1. Sb₆S₄Te₅ (Cm, monoclinic), atomically thin sheet, 1-layer-thick film: DFT-LDA (remark: doubtful) ionization potential (IP) 5.34 eV
2. SrGeF, (112̄0)-oriented slab, ≈8-Å-thick layer, indices in the ordered crystal's lattice basis: r2SCAN meta-GGA ionization potential (IP) 3.36 eV
3. SrScAgTe₃ (P2₁/m, monoclinic), (0 0 1) facet, thickness t = 9.5 Å: HSE06 hybrid DFT ionization potential (IP) 5.50 eV
4. SrHOBr (P63mc), (11-20) surface, 8.3 Å film: MS-PBEl ionization potential (IP) 6.08 eV